Simulation summary

We ran HSE06 hybrid DFT on LaBiOSe2 (P4/nmm) and found that its calculated band gap is 1.05 eV.
When Lu₂MgPtO₆ (P2₁/c) is calculated with r2SCAN meta-GGA, the magnetic moment is 0.00 Bohr magnetons per atom.